r²SCAN+rVV10 run on Y₂BiSe (R3̄m, No. 166) finished: unscreened plasma frequency along a = 4.06 eV, plasma frequency along the b axis = 4.06 eV, c-axis plasma frequency = 3.65 eV, maximum plasma frequency over all directions = 4.06 eV
Boltzmann equation in the hybrid HSE06 run on beta-NaFeO2-type MgSiN₂ finished: HSE06 BTE fraction of phonon thermal conductivity arising from intermode tunneling at 300 K = 0.54 %, κL anisotropy (max/min) at 300 K from the HSE06 phonon BTE = 1.14, lattice contribution to the thermal conductivity at 300 K, minimized over direction (Boltzmann equation, HSE06 hybrid functional) = 53.64 W m-1 K-1, mode-averaged relative phonon linewidth ⟨Γ/ω⟩ (HSE06 + BTE, 300 K) = 0.42 %, directionally averaged HSE06 κL at 300 K = 58.52 W m-1 K-1; vs experiment: thermal conductivity 23 W/(m K) (ceramic, 300 K)
r²SCAN run on Na₂Zn₂O₃ (P4₃2₁2, No. 96), temperature: 100 finished: c-axis κ_lat at 100 K from first-principles Boltzmann transport (r²SCAN) = 13.51 W m-1 K-1
r²SCAN run on Hf₄GaN₂ (P6₃/mmc, No. 194), (101̄1) surface finished: surface energy σ = 2.01 J m⁻²
Boltzmann equation in r²SCAN+U run on Bi3FeO7 (P21) (remark: without scattering by spins) finished: maximum-to-minimum directional phonon thermal conductivity ratio at 300 K from r²SCAN+U = 1.37, r2SCAN+U phonon thermal conductivity at 300 K in the direction of poorest heat conduction = 1.58 W m-1 K-1, average lattice thermal conductivity at 300 K from the Boltzmann transport equation with r2SCAN+U = 1.90 W m-1 K-1
the Boltzmann equation for a metal (on r²SCAN's electron-phonon coupling, with PBEsol's spin-orbit correction) run on Hf₆PtSb₂ (P6̄2m, No. 189) finished: r2SCAN electron mean free path at 300 K, including any spin-orbit correction = 4.8 nm, phonon contribution to the electrical resistivity at 300 K at the r2SCAN level, with any spin-orbit coupling (SOC) correction included = 42.69 μΩ-cm, r2SCAN resistivity of a square wire of width 8 nm at 300 K, including any spin-orbit correction = 19.7 μΩ-cm, Drude relaxation time at 300 K (r2SCAN, with any spin-orbit correction) = 10.0 fs, resistivity anisotropy ρ_max/ρ_min = 11.84, intrinsic (phonon-limited) resistivity along the easy transport direction at 300 K = 16.63 μΩ-cm
MPB, on r²SCAN with the gap of HSE06 run on BaAg₂Te₂ (Pnma, No. 62) finished: short-wavelength limit of anomalous group-velocity dispersion in a waveguide = 984 nm
r²SCAN+rVV10 run on AlSnF₅ (Immm, No. 71) finished: D_calc = 3.89 g cm⁻³, formation energy with respect to competing phases = 103 meV/atom, crystal binding energy relative to isolated atoms = 4.82 eV per atom
r²SCAN with the gap of HSE06, with independent particles run on Cr₂F₅ (C2/c, No. 15) finished: 365 nm k value of the film = 0.21, refractive index n of the film at 365 nm = 1.78
r²SCAN run on Mn₃WO₆ (R3̄, No. 148) finished: minimum optical phonon frequency at q = 0 = 73 cm^-1
r²SCAN run on Ba₄ZrTi₃O₁₂ (I4mm, No. 107) finished: mean atomic volume = 13.4 A^3/atom
r²SCAN run on Ta3Nb2 (I4/mmm), (001) surface finished: surface energy σ = 2.53 J m⁻²